Simulation summary

rutile-type iridium dioxide, substitutional Co impurity at the Ir site (Co_Ir), x_Co = 12.5% by DFT-HSE06 => electronic density of states near the Fermi level (within about 0.4 eV) 0.335 states/eV per atom
Ca2Ni4ZnP3 [C222] by r²SCAN+SOC => electronic density of states near the Fermi level (within about 0.4 eV) 0.513 states/eV per atom
Ga6 Hf1 Zr1 [No. 123], neutral Ga vacancy defect (Vac_Ga) (next to 8 Ga, 2 Hf and 2 Zr), 32-atom simulation cell by DFT-PBEsol => electronic density of states near the Fermi level (within about 0.4 eV) 0.359 states/eV per atom
Hf3 S8 V1 [No. 10], neutral S vacancy defect (Va_S) (site 3 of 4), 24-atom simulation cell by r²SCAN+D3(BJ) => electronic density of states near the Fermi level (within about 0.4 eV) 0.355 states/eV per atom, spin polarization around the Fermi energy 49.22 %, largest atomic spin magnetic moment 1.383 μ_B